| Crystal | Symmetry | Case | Functional | Remark | Atomic spin population (Voronoi partitioning) [electrons] |
|---|---|---|---|---|---|
| hexagonal La2O3 | P-3m1 | vanadium atom occupying a La lattice site, charge +1, spin 1/2, about Cs symmetry, nucleus: V with 4 O at 1.77 to 1.86 Å, part of the defect and with the most spin | DD-PBE0 on HSE06 geometries | - | 0.940 |
| zinc-blende GaAs | F-43m | Au on Ga's site, charge +1, spin 3/2, about C3v symmetry, nucleus: As with 3 Ga at 2.46 to 2.47 Å and 1 Au at 2.53 Å, 2.53 Å from the atom with the most spin | PBEsol on HSE06 geometries | the ground state is unsure; not a gapped ground state in this method | 0.279 |
| polar orthorhombic HfO2 | Pca21 | (Ti_Hf + Y_Hf) complex, charge 0, spin 1/2, about C1 symmetry, nucleus: Y with 7 O at 2.14 to 2.55 Å, part of the defect, 4.67 Å from the atom with the most spin | PBEsol on HSE06 geometries | a lower, rearranged state exists; the electron may be partly the host's own | 0.003 |
| α-GaN | - | (F_N + F_N) complex, charge +1, spin 1/2, about C1 symmetry, nucleus: F with 2 Ga at 1.94 to 2.02 Å and 1 F at 2.22 Å, part of the defect, 4.18 Å from the atom with the most spin | DD-PBE0 on HSE06 geometries | this charge is never the stable one | 0.001 |
| rutile (TiO2) | - | point defect Co_Ti, charge +1, spin 1, about C1 symmetry, nucleus: O with 3 Ti at 1.90 to 2.02 Å, 2.83 Å from the atom with the most spin | r2SCAN on HSE06 geometries | this charge is never the stable one | 0.017 |
| 4H-SiC | P63mc | As on Si's site next to Cl on C's site, 4H polytype, charge +1, spin 1/2, on the hexagonal site of C and the hexagonal site of Si, about Cs symmetry, nucleus: Si with 3 C at 1.83 Å and 1 Cl at 2.45 Å, with the most spin | r2SCAN on HSE06 geometries | - | 0.302 |
| zinc-blende GaP | - | point defect Ru_Ga, charge -1, spin 1, about C3v symmetry, nucleus: Ga with 4 P at 2.37 to 2.38 Å, 3.84 Å from the atom with the most spin, mean of 3 alike | r2SCAN on HSE06 geometries | the ground state is unsure | 0.021 |
| diamond cubic Si | Fd-3m | (Zn_Si + Co_i) complex, charge 0, spin 1/2, about Cs symmetry, nucleus: Si with 4 Si at 2.34 to 2.36 Å, 4.8 Å from the atom with the most spin | r2SCAN on HSE06 geometries | the ground state is unsure; may be spin-contaminated | -0.032 |